Calculated properties

Na$_{3}$AsS$_{4}$ (Pmn2$_{1}$) by r2SCAN -> formation energy from the elements -0.89 eV atom⁻¹
SrCa4Mg (P4/mmm) by MACE-MPA-0 (machine-learned potential) -> atomic volume 40.6 A^3/atom
COS (R3m) by r2SCAN+D3(BJ) -> lowest optical-branch frequency at the BZ center (negative for an imaginary mode) 103.4 cm^-1
AlAuSe$_{2}$ (I$\bar{4}$2d) by LDA -> formation energy from the elements -0.45 eV atom⁻¹